Computed values

With r²SCAN, we obtain for a β-tantalum(3 1 0) slab in #136 an E_vac − E_F of 4.1 eV. Experimentally, Ta (phase not stated) has a work function of 4.1 eV (value at 0 K). With r²SCAN, we obtain for a Sc₂Rh₃Ga₉(1 0 -1) slab in #15 a surface energy σ of 1.5 J m-2. With r²SCAN, we obtain for PaFe₂Ga₂C in #123 a ΔH_f of -0.2 eV/atom. Calculations on In₄Al₄SbAs₇ in #3 with r²SCAN+rVV10 yield a mean atomic volume of 26 Å3/atom. With r²SCAN+rVV10, we obtain for a rutile germanium dioxide(1 0 0) slab in #136 an ionization potential (semilocal DFT) of 8.65 eV and an electron affinity E_ea calculated with a semilocal XC functional of 6.08 eV. With r²SCAN+rVV10, we obtain for Ag₄TiSnS₆ in #143 a ΔH_f of -0.5 eV/atom. With r²SCAN, we obtain for a Pt₂GaO₆(1 1 0) slab in #136 an E_vac − E_F of 6.9 eV. With r²SCAN, we obtain for CaCdHf₂O₆ in #148 a ρ_calc of 7.56 g/cm^3, an E_hull (compound itself excluded from the hull) of 27 meV per atom and a cohesive energy E_c of 6.48 eV/atom.